Cs3SbTe4 [I-43m, #217] by r2SCAN+rVV10 -> E_form -0.84 eV atom⁻¹
Zr2Nb6Fe11 [P-6m2, #187], (11-23) face by r²SCAN -> E_surf 2.53 J m-2
β-B2O3 by r2SCANh -> calculated band-gap energy 10.42 eV [experimental value: B2O3 (amorphous): optical gap = 7.2 eV]
ZnSnSb2 [I-42d], (110) surface by r2SCAN+rVV10 -> E_surf 0.66 J m-2
ScNi4Si2 [P4_2/mnm, #136], (3 0 1) face, nonmagnetic calculation by r²SCAN -> E_surf 2.13 J m-2
Zr2Co3RhIn2 [Pn-3m, #224] by r²SCAN -> magnetic moment 0.00 Bohr magnetons per atom
KSbO3 [R-3] by HSE -> calculated lowest direct bandgap 4.92 eV
ScTh3P2O3N [P2_1/m, #11] by r²SCAN -> incompressibility 140 GPa
ScHf2N [P6_3/mmc, #194] by r²SCAN -> V/N 17.2 Å^3/atom
Sb2SiS5 [P2_1, #4] by r2SCAN+rVV10 -> crystal density 3.42 g cm⁻³, energy above the lowest-energy combination of other phases 29 meV per atom, energy of cohesion 3.68 eV atom⁻¹
RuNbO5 [C2, #5] by r2SCAN+rVV10 -> V/N 11.2 Å^3/atom
half-Heusler TiRhSb [F-43m] by a photovoltaic cell's simulation (drift-diffusion, with HSE06's gap and AMSET on r2SCAN's bands) -> monochromatic cell efficiency η at 405 nm 26.9 %, fill factor under 405 nm laser illumination 83 %, zero-bias spectral responsivity (SR) at a laser wavelength of 405 nm 327 mA/W, V_oc under 405 nm laser irradiation 0.99 V
TiP [P6_3/mmc, #194] by r2SCAN+rVV10 -> magnetic moment 0.00 Bohr magnetons per atom
Y2Sc2ZrP3 [P2_1/c, #14] by r2SCAN+rVV10 (remark: the magnetic order is undecided) -> magnetic moment 0.05 Bohr magnetons per atom
Ti2Zn3Si [P2/m, #10] by r²SCAN -> E_form -0.23 eV atom⁻¹
Th2GaAs [I4_1/amd, #141], (1 0 0) face by r2SCAN+rVV10 -> WF 3.73 eV
W2O5I2 [Fmm2, #42] by r2SCANh -> V/N 20.3 Å^3/atom
HfZrCo4Si2 [P-6m2, #187] by r²SCAN -> magnetic moment 0.00 Bohr magnetons per atom
Mn2CuBe7Al2 [R-3m, #166] by r²SCAN -> crystal density 4.05 g cm⁻³, energy above the lowest-energy combination of other phases 14 meV per atom, energy of cohesion 3.86 eV atom⁻¹, D(E_F) 0.30 per eV per atom
VPdZn6 [P4/mmm, #123] by GGA-PBEsol -> incompressibility 121 GPa
Mo4Si [Pccm, #49] by r²SCAN -> E_form -0.23 eV atom⁻¹
Sn(OH)Br [P4_2/nmc, #137] by r2SCAN+rVV10 -> V/N 21.4 Å^3/atom
ZrSnGeO6 [Pca2_1, #29] by r2SCAN+U+rVV10 -> E_form -2.55 eV atom⁻¹
NiCr2GeO6 [R3, #146] by r2SCAN+U -> shear elastic modulus 118 GPa, tensile modulus 302 GPa